Computed values

| Compound | Symmetry | System | Theory | Remark | Result |
|---|---|---|---|---|---|
| GaP | F-43m | interstitial Ni at the Ga core of the Lomer edge dislocation, Burgers vector 1/2⟨110⟩, line along ⟨110⟩, glide plane (001), core structure: 5/7 ring, one defect per 15.4 Å of line | r2SCAN | the crystal between the cell's cores is strongly sheared | distance from Ni to its nearest atom (at the core, charge +1) 2.25 Å; Löwdin charge of Ni (at the core, charge +1) 0.69 e; Hirshfeld moment of Ni (at the core, charge +1) 0.72 μB; distance of its best site from the core's centre (charge +1) 0.9 Å; excess Voronoi volume of its best site in the clean core (charge +1) 9.1 % |
| bare Mo(110) | - | band of the scissor of NH2 bonded to two Mo (one mode per cell) at the reacting site before the step NH2* → NH* + H* (earlier: NH2 is adsorbed alone), 1.1 nm² cell | rev-vdW-DF2 | not checked against measurements | infrared intensity (per cell, field normal to the surface) 31 km/mol |
| reaction Ru(Me-amd)2(CO)2* → Ru(CH3NC(CH3)NCH2)(Me-amd)(CO)2* + H* on Ru(0001) precovered with 5.0 H per nm² | - | 1.59 nm² cell, Me-amd: N,N'-dimethylacetamidinate | rev-vdW-DF2 | the search may have missed a lower arrangement of the layer | zero-point correction to the forward barrier -0.14 eV |
| pristine (110) facet of InAs | - | recoil ejection of In from the surface, In knocked outward at 0° to the surface normal, starting 0.72 Å below the highest atom, 3 In-As bonds to the substrate, 1.57 nm² supercell at 0 K | r2SCAN molecular dynamics | not checked against measurements | outward kinetic energy left to the In once it has escaped (estimated after a recoil of 6.49 eV) 0.33 eV; outward kinetic energy left to the In once it has escaped (estimated after a recoil of 7.999 eV) 1.95 eV |
| reaction Si2Cl6* → SiCl2SiCl3* + Cl* on Ni-terminated δ-Ni2Si(100) (axes b < a < c) precovered with 3.8 Cl per nm² | - | 1.05 nm² surface supercell | harmonic transition-state theory on r2SCAN+rVV10//rev-vdW-DF2 | the same calculation in rev-vdW-DF2 missed its lab check on clean surfaces' barriers; the layer rearranges into a higher form than its reference, and a lower one may exist; any barrier to entering the layer is left out; DFT didn't follow the whole path; may be too fast, as any rise to the separated fragments isn't counted | log10 of the reaction probability per collision from the gas (300 °C, if the layer doesn't block it) 0.0 |
| aqueous-phase Al–O bond scission by HF + H3O⁺ in the Al2O3 model cluster AlCl2(H2O)-OAl(OH)2(H2O) | - | pathway with the new ligand coordinating to the metal first, 3 additional explicit waters, preformed etchant complex at 1 mol/L | PBE0-D3(BJ)/SMD//B3LYP-D4 | this method missed its lab check; includes the metal's uptake of water; the metal may hold too few waters; forms with a further bridge, which can be much lower, were left out | Gibbs energy of the reactant complex relative to the separated reactants (25 °C) -60.5 kJ/mol; Gibbs energy of the first transition state relative to the separated reactants (Al-F forms and H transfer, 25 °C) -33.8 kJ/mol; Gibbs energy of the intermediate relative to the separated reactants (with the bond whole and a new group other than water on the metal, 25 °C) -84.5 kJ/mol; Gibbs energy of the second transition state relative to the separated reactants (Al-O breaks, 25 °C) -47.0 kJ/mol; Gibbs energy of the product complex relative to the separated reactants (25 °C) -61.2 kJ/mol |
| 5-atom In cluster on bare C54-TiSi$_2$(001) | - | lowest-lying isomer found, unreacted with the support | PBEsol | the same calculation in r2SCAN+rVV10 missed its lab check; rests on an intact structure that is metastable against reacting with the surface; the thin slab distorts; the surface is metastable, as it has a lower form | binding energy per atom against isolated adatoms (positive if bound) 0.27 eV; energy to detach one atom as an isolated adatom 0.30 eV; energy to split into adsorbed clusters of 3 and 2 atoms 0.21 eV |
| heavily silicon-doped GaAlAs$_2$ (P-4m2) with 12.5% gallium-site substitution (1.4×10²¹ cm⁻³) | - | ordered alloy, periodically repeated neutral dopants, lattice constants fixed at the undoped r2SCAN values, no SOC | r2SCAN | the same calculation in HSE06 missed its lab check | rise of the absorption edge (undoped host with as many electrons in rigid bands) 0.504 eV; optical effective mass (undoped host with as many electrons in rigid bands) 0.366 m_e; unscreened plasma energy (undoped host with as many electrons in rigid bands) 2.27 eV |
| MgO | - | silver substituting for magnesium, charge 0, spin 1/2, about D4h symmetry, nucleus: Ag with 6 O at 2.14 to 2.26 Å, part of the defect and with the most spin | HSE06 | transition-metal guests' couplings missed their lab check; the orbital term is left out, and may be large | isotropic ¹⁰⁷Ag hyperfine coupling a 96.9 MHz; axial ¹⁰⁷Ag hyperfine coupling b (A∥ = a + 2b) -36.1 MHz |
| aqueous cleavage of the Si-O bond of Si(CH$_2$NH$_2$)(OH)$_2$-OSiH$_3$ (a cluster model of a low-k film or a silane's monolayer) by acid hydrolysis with H$_3$O⁺ | - | 3 additional explicit water molecules, 1 M etchant, associative mechanism | PBE0-D3(BJ)/SMD//B3LYP-D4 | this method missed its lab check | Gibbs energy of the reactant complex relative to the separated reactants (25 °C) -46.7 kJ/mol; Gibbs energy of the intermediate relative to the separated reactants (adduct, 25 °C) 22.3 kJ/mol; Gibbs energy of the product complex relative to the separated reactants (25 °C) -33.6 kJ/mol |
| a-In-Ga-O (cation ratio In:Ga = 1:5) | - | Ga atom (bonded to 4 O; 3.84 Å from the defect) at an O vacancy (charge 0; the missing O was bonded to 2 In and 2 Ga; nearest metals Ga at 1.0 Å, Ga at 2.2 Å, In at 2.2 Å, In at 2.8 Å and Ga at 3.2 Å) | HSE06 on r2SCAN geometries | such values missed their lab check; a learned potential made the glass; the sign means little, as η is near 1 | quadrupole coupling C_Q of ⁷¹Ga 22.2 MHz |
| molybdenum diffusion along the coincidence-site-lattice interface between rhodium (111) and titanium-terminated TiN(111) | - | near-coincidence 16:13 cell, rotated through 13.9°, TiN layer under -0.4% and -0.4% in-plane strain | PBEsol | the same calculation in r2SCAN missed its lab check; an idealized interface; metastable, as the host can rebuild around the defect | activation energy including any defect formation (along [-101]) 3.85 eV; activation energy including any defect formation (along [1-21]) 3.85 eV; activation energy in the easiest direction minus the bulk's -0.38 eV; activation energy in the easiest direction minus the bulk's, plus the segregation energy -0.22 eV |
| Al(C$_2$H$_5$)$_2$(C5H7O2) on the Al-terminated Ni$_2$Al$_3$(10-11) surface | - | acac: acetylacetonate | rev-vdW-DF2 | - | zero-point energy change on adsorption -0.03 eV; net Bader charge on the adsorbate -1.82 e; work function change on adsorption (one adsorbate per 1.93 nm²) -0.17 eV; highest harmonic wavenumber of the adsorbate 3061 cm-1 |
| amorphous Ga-Zn oxide (Ga:Zn = 2:1) | - | O atom (bonded to 3 Ga and 1 Zn; 3.70 Å from the defect) at an O vacancy (charge 0; the missing O was bonded to 2 Ga and 1 Zn; nearest metals Zn at 1.5 Å, Ga at 1.6 Å, Ga at 1.8 Å, Ga at 3.1 Å and Ga at 3.3 Å) | r2SCAN | not checked against measurements; a learned potential made the glass; with the core hole its sign may differ | initial-state O 1s binding-energy shift (relative to its element's mean in the defect-free film) 0.88 eV; initial-state O 1s binding-energy shift (relative to the same atom without the defect) -0.32 eV |
| the gas-phase ligand exchange BCl2CH2CH3 + Zn(C2H5)2 → BCl(CH2CH3)2 + Zn(C2H5)Cl | - | - | r2SCAN-D4//ωB97X-D3(BJ) | not checked against measurements | activation enthalpy at 298 K (from separated reactants, singlet path) 1.7 kJ/mol |
| gas-phase reaction InMe2(OtBu) → InMe(OtBu) + Me | - | - | a collision-limit estimate on PBE0-D3(BJ) | not checked against measurements | log10 of an upper bound on the high-pressure rate constant in s⁻¹ (400 °C) -0.8 |
| amorphous In-Ga oxide (In:Ga = 3:1) | - | In atom (bonded to 6 O; 3.77 Å from the defect) at an O vacancy holding one H (charge +1; as H on metal; the missing O was bonded to 3 In and 1 Ga; nearest metals In at 2.0 Å, In at 2.4 Å, Ga at 2.5 Å, In at 2.6 Å and In at 2.8 Å) | LAK on r2SCAN geometries | such values missed their lab check, which had only other elements; a learned potential made the glass; includes a lasting rearrangement of the glass; the sign means little, as η is near 1 | quadrupole coupling C_Q of ¹¹⁵In -161 MHz |
| polar Pca2₁ HfO$_2$ with cation-site fractions of 6.25% La and 6.25% Ta | - | (001) film, +2% biaxial strain, Hf$_{28}$La$_2$Ta$_2$O$_{64}$ SQS cell, homogeneous polarization switching via Pbcm with O crossing the cation planes | r2SCAN+rVV10 | this method missed its lab check; real films switch at far lower fields | intrinsic coercive field from the path's steepest slope (forward) 16.6 MV/cm; intrinsic coercive field from the path's steepest slope (backward) 16.5 MV/cm |
| Cl-terminated Si(100)-(2×1), one Cl per dimer atom | - | etch step Cl(g) → Cl (on its neighbour Si), with none of the surface's bonds parted (the first reaction of Cl• near the C-Si back bond of (*Si)2(*SiCl)CCl; C in place of the reacting Si atom), surface unit cell of 1.18 nm² | r2SCAN+rVV10 | not checked against measurements; without the halogen atom's spin-orbit coupling | adsorption energy before reaction (negative if bound) -0.36 eV |
| W(110) (clean surface) | - | C atom (in CH3; bonded to 3 H, and to 3 W of the surface) of the adsorbed product of the step GaMe3 → GaMe2* + Me*, adsorption density 0.88 nm⁻² | RPBE ΔSCF on r2SCAN+rVV10 geometries | not checked against measurements; the product may have lower forms | core-level C 1s binding-energy shift (relative to C bonded to 3 H and Ga in gaseous GaMe3, after adding the adsorbate-free surface's work function) -0.36 eV |
| transition state in the aqueous oxidation of the Ge-Si bond of GeH2(SiH3)-SiH3 (a cluster model of SiGe) by H2O2 with H3O⁺ | - | 3 further explicit waters, etchant at 1 mol/L, its parts already together, one-step oxidation; at this point: Ge-O forms, Si-O forms, Ge-Si breaks, O-O breaks and 2 H transfers | ωB97M-V/SMD//B3LYP-D4 | - | Ge-Si Wiberg bond order (bond to the leaving group) 0.81; intrinsic atomic orbital charge on the central Ge 0.02 e; Ge-O Wiberg bond order (forming bond) 0.12 |
| interstitial oxygen near the interfaces of a HfO$_2$/SiO$_2$ bilayer dielectric on Si(001) | - | 0.1 Å into the amorphous SiO2 from interface 2, the first interface of SiO2 with HfO2, bonded to 1 Hf + 1 O + 1 Si at charge 0, bonded to 1 Hf + 1 Si at charge -2, Fermi level at the VBM of Si, against O2 molecules | HSE06 | one site in one model; not checked against measurements | formation energy (charge 0) 1.06 eV |
| reconstructed NH$_2$- and NH-terminated amorphous Si$_3$N$_4$ surface with 6.9 HF/nm² added | - | recoil ejection of SiF2 from the surface, single trajectory, 14.59 eV kick to the whole SiF$_2$ group along the outward normal (2 Si-N surface bonds, Si 3.41 Å below the topmost atom), 1.16 nm² cell at 0 K, fragment taken as the kicked atoms with the ligands they carried, less any lost on the way | r2SCAN molecular dynamics | a learned potential made the glass | rise of the departing fragment (at 8.26 fs) 0.52 Å; rise of the departing fragment (at 17.06 fs) 1.00 Å; rise of the departing fragment (at 29.06 fs) 1.52 Å; rise of the departing fragment (at 47.06 fs) 2.03 Å; rise of the departing fragment (at 79.44 fs) 2.51 Å; rise of the departing fragment (at 120.56 fs) 3.01 Å |
| zircon (ZrSiO$_4$) | - | fluorine substituting for oxygen adjacent to fluorine substituting for oxygen, charge +1, spin 1/2, about C2 symmetry, nucleus: O with 1 Si at 1.63 Å and 2 Zr at 2.14 to 2.25 Å, 4.28 Å from the atom with the most spin, mean of 2 alike | PBEsol on HSE06 geometries | this charge is never the stable one | isotropic ¹⁷O hyperfine coupling a -1.63 MHz; axial ¹⁷O hyperfine coupling b (A∥ = a + 2b) -0.09 MHz; quadrupole coupling eQVzz/h of ¹⁷O -2.48 MHz; net spin on the atom (in its Voronoi cell) 0.001 electrons |
| a-Ga-Zn-O (cation ratio Ga:Zn = 5:1) | - | Ga atom (bonded to 4 O; to 5 O without the defect; 2.57 Å from the defect) at interstitial H (charge -1; as H on metal; nearest metals Ga at 1.6 Å, Ga at 2.6 Å, Ga at 2.7 Å, Ga at 2.8 Å and Zn at 2.9 Å) | LAK on r2SCAN geometries | such values missed their lab check; a learned potential made the glass; usually not the lowest form at this charge | quadrupole coupling C_Q of ⁷¹Ga 16.3 MHz |
| defect complex of an oxygen vacancy and an added sulfur atom near the a-SiO$_2$/a-InGaZnO$_4$ heterointerface | - | a-SiO$_2$ side of interface 1, d = 5.6 Å | HISS | one site in one model; a lower state of another sort isn't counted; includes a wider rearrangement of the stack; not checked against measurements | binding energy (positive if bound) relative to a free S atom (charge +2 before and after) 1.06 eV; binding energy (positive if bound) relative to a free S atom (Fermi level at the VBM of amorphous InGaZnO4) 1.06 eV |
| attack of aqueous OH⁻ on the SiGe cluster model Si(OH)$_3$-Si(SiH$_3$)$_2$GeH$_3$ with cleavage of the Si–Si bond | - | 3 additional explicit water molecules, 1 M etchant, associative mechanism | B3LYP-D4/C-PCM | this method missed its lab check | Gibbs energy rise at 25 °C (between the two points that set ωB97M-V's barrier) 68.4 kJ/mol |
| aqueous HF/H$_3$O⁺ cleavage of the Ge–Ge bond in GeH(GeH$_3$)$_2$–GeH$_3$, a cluster model for germanium | - | 3 extra explicit water molecules, etchant 1 M with components pre-complexed, dissociative route | LC-ωPBE-D3(BJ)/SMD//B3LYP-D4 | this method missed its lab check; the change with temperature is unreliable; ωB97M-V's barriers for Ge and SiGe are far above those from measured etch rates | log10 of the Eyring rate per bond in s⁻¹ (80 °C, 1 mol/L of preassociated etchant) -14.4 |
| RhAl | Pm-3m, no. 221 | zinc substituting for aluminum, Δμ$_i$ ≤ 0 and vacancy E$_f$ ≥ 0 as the only bounds on the rich limits, no limits from other compounds | optB86b-vdW on r2SCAN geometries | not checked against measurements | solution energy (Rh-rich, Zn from bulk Zn) -1.22 eV; solution energy (Al-rich, Zn from bulk Zn) 0.51 eV |
| (101) surface of low cristobalite (SiO$_2$) carrying 2.4 Me3SiO and 2.4 OH groups per nm² | - | band of the antisymmetric Si-O stretch of O bonded to two Si (one mode per cell) at the reacting site after the step O-H* + SiMe3(NMe2) → O-SiMe3* + HNMe2, 1.6 nm² supercell | rev-vdW-DF2 | one of several forms of this termination; the product may have lower forms | mean length of the stretching bonds 1.637 Å |
| unmodified GaN (10-10) surface | - | ordered monolayer of C6H6O (R-OH → RO* + H*, R = phenyl, H* on a surface anion), areal density 2.43 nm⁻², 2-molecule supercell | optB88-vdW on rev-vdW-DF2 geometries | this kind of calculation missed its lab check; such changes were mostly too negative | change in work function on coating (the step in the vacuum level, with no band bending) -0.86 eV |
| gaseous NiH(dmamp) | - | name: (1-dimethylamino-2-methyl-2-propoxo)hydridonickel | ωB97M-V//ωB97X-D3(BJ) | spin-contaminated | change in the cation's energy on relaxing from the neutral's geometry -0.57 eV |